crystal & system & method & ground-state q$_{Bader}$(Cu) [e] & atoms-in-molecules (AIM) charge on Cu with the core vacancy present and its charge counted [e] \\
\hline
adsorbate-free Cu (110) facet & surface Cu atom (bonded to 11 Cu; 1.1 Å below the surface's top heavy atom; one of 12 alike) & r2SCAN on r2SCAN+rVV10 geometries & -0.01 & 0.50 \\